First-principles data

A free-standing 2D crystal of YHBrI in R3m, No. 160 (2-layer) was studied in HSEsol (remark: doubtful), where its electron affinity equals 2.78 eV.

Within r²SCAN+SOC, the (112̄0) CdInSbS surface in R3m, No. 160 (6.6 Å thin film) is found to have an electron affinity of 3.89 eV.

Within DFT-PBEsol, the (110) SbPS₄ surface in C222₁, No. 20 (5.4 Å thin film) is found to have an electron affinity of 3.82 eV.

The (101) surface of BeCu2I4 in I-42m (5.3 Å film) was studied in DFT-PBEsol, where its electron affinity equals 2.43 eV.

Within DFT-PBEsol, the (100) KHBr₂ surface in I4/mcm, No. 140 (3.6 Å thin film) is found to have an electron affinity of 1.99 eV.

the (112̄0) KCdSbCl₆ surface in P312, No. 149 (3.4 Å thin film) was studied in DFT-r2SCAN, where its electron affinity equals 4.24 eV.

Within DFT-PBEsol, the (010) surface of Mg5SSe4 in Immm (5.4 Å film) is found to have an electron affinity of 3.09 eV.

Within DFT-r2SCAN, the (100) surface of In4GaAs2Sb3 in I-4m2 (8.9 Å film) is found to have an electron affinity of 4.04 eV.